Computed values

Calculations on PbMgZn2Te4 [P3m1] with HSE06 yield a reflectance R at λ = 589 nm of 28.26 %, an index of refraction at 589 nm of 3.263, an extinction coefficient at 589 nm of 0.144, an index of refraction at 193 nm of 1.755 and an extinction coefficient at 193 nm of 2.010.
Calculations on tetragonal CuSn5Sb4 (copper tin antimonide) [I4/mmm] with r²SCAN yield a density of 6.978 g/cc, a mean nearest-neighbour (NN) spacing of 2.900 Å, a lattice parameter a of 4.262 Å, a lattice constant c of 29.98 Å and an average distance from the Cu site to its 6 nearest neighbors of 2.887 Å.
Calculations on FeGaI6 [Cm] with HSE06+D3 yield a computed electronic band gap of 2.15 eV.
With revTPSS, we obtain for trigonal BaYCu2Ge2 (barium yttrium copper germanide) [P-3m1] a cell volume per atom of 21.7 Å³/atom.
Calculations on Al6NP4As [P3m1] with PBEsol+D3(BJ) yield a computed lowest direct band-gap energy E_dir of 0.250 eV.
Calculations on hexagonal U-Co-Ga compound UCoGa [P-62m] with GGA-PBEsol yield a cell volume per atom of 15.7 Å³/atom.
Calculations on NiIr5 [Cmmm] with SCAN+rVV10 yield a N(E) within ~0.2 eV of EF of 1.208 states/eV per atom.
With PET-MAD-S 1.6 (machine-learned potential), we obtain for InGa4AlP6 [Pmm2] a formation enthalpy of -0.52 eV/atom.
Calculations on NbCo3NiAg [Cm] (Cm order with 33% unlike pairs) with GGA-PBEsol yield a density of 9.913 g/cc, a mean nearest-neighbour (NN) spacing of 2.467 Å, a lattice parameter a of 8.132 Å, a cell length b of 4.697 Å, a lattice constant c of 8.139 Å and a β (conventional cell) of 109.9 deg.
Calculations on trigonal Cr3NbHf2N6 (chromium niobium hafnium nitride) [P3m1] with GGA-PBEsol yield a cell volume per atom of 9.8 Å³/atom.
With HSE06, we obtain for rhombohedral Cd7STe6 [R3m] (-0.5% isotropic strain within the (0001) plane) a strain perpendicular to the (0001) plane of 0.395 %.
With PET-MAD-S 1.6 (machine-learned potential), we obtain for orthorhombic Cd3Hg2S4Se [Imm2] (remark: without LO-TO splitting) an ω_max(Γ) of 244 cm⁻¹.
With LDA, we obtain for tetragonal CoNi2Si2 (cobalt nickel silicide) [I4/mmm] a net magnetic moment μ of 0.16 μB/atom.
Calculations on Zn2Ge2AsP2Sb [P1] with r²SCAN yield a hole eff. mass (directional harmonic avg.) of 0.140 m_e.
With HSE06, we obtain for orthorhombic Sb2Ga3As5 [Imm2] a cell volume per atom of 27.9 Å³/atom.
Calculations on Zr6AuBi2 [P-62m] with GGA-PBEsol yield a wavenumber of the lowest-lying optical phonon at the Brillouin zone centre (negative if imaginary) of 76.26 cm⁻¹.